Simulation summary

| Crystal | Space group | Functional | Result |
|---|---|---|---|
| ScRuP | P-62m, #189 | r2SCAN meta-GGA | Drude plasma energy ħΩ_p 4.12 eV; vF,rms 5.71 ×10⁵ m/s; ρλ 17.1 ×10⁻¹⁶ Ω m²; min. plasma freq. 1.52 eV; largest principal plasma frequency 6.80 eV; ρλ along the most favorable axis 6.48 ×10⁻¹⁶ Ω m² |
| Mg2Ni3Rh | P63/mmc, #194 | r2SCAN meta-GGA | width of the hyperbolic frequency range 0.00 eV; mean ε2 over 800–2500 nm (interband only, no Drude term) 49 |
| MgTi2Ta | P4/mmm | r2SCAN meta-GGA | magnetic moment 0.00 Bohr magnetons per atom |
| MgIrAsO6 | P-31c, #163 | r2SCAN meta-GGA | absolute value of eQV_zz/h at the arsenic nucleus 21.0 MHz; highest pure quadrupole resonance frequency of arsenic 10.5 MHz; Vzz at the O nucleus -9.34 ×10²¹ V/m²; O-site field-gradient asymmetry parameter 0.65; absolute value of eQV_zz/h at the oxygen nucleus 5.78 MHz; highest pure quadrupole resonance frequency of oxygen 1.62 MHz |